First-principles data

Tl2SeBr4 [I4/mmm] was studied in HSEsol, where its net magnetic moment μ equals 0.0 Bohr magnetons per atom.
Within r²SCAN, TiNiSi-type MnCoGe is found to have a formation enthalpy of -0.2 eV per atom.
Ba2Zr7O16 [R-3] was studied in r²SCAN, where its static εr equals 22.
MgGa2GeN4 [Pmn2_1] was studied in r²SCAN, where its calculated band gap equals 2.8 eV.
ZnInAsTe [Pmn2_1] was studied in r²SCAN, where its calculated band gap equals 0.8 eV.
Within r²SCAN, Y2CTe [P6_3/mmc] is found to have a formation enthalpy of -1.1 eV per atom.
Within Boltzmann equation in r2SCAN+rVV10, Ag2In2Te3S [C2] is found to have a Wigner coherence term as a fraction of the total lattice thermal conductivity at 300 K (r2SCAN, Boltzmann transport) of 11.11 %, an anisotropy factor κ_lat(max)/κ_lat(min) at T = 300 K from the BTE with the r2SCAN meta-GGA of 1.33, a r2SCAN BTE phonon thermal conductivity κph in the direction of poorest heat conduction at 300 K of 0.66 W m-1 K-1, a mean phonon Γ/ω at 300 K (r2SCAN BTE) of 5.82 % and a κl,avg (300 K, phonon BTE, r2SCAN) of 0.80 W m-1 K-1.
Within r²SCAN, Ti6SnSb [Pm-3] is found to have a width of the energy window where the principal components of Re ε differ in sign of 0.00 eV, a C* of 6, a perceptual lightness L* of 78, a color coordinate a* of 1, a colour coordinate b* of 6 and a minimum ħω_p over polarizations of 2.75 eV.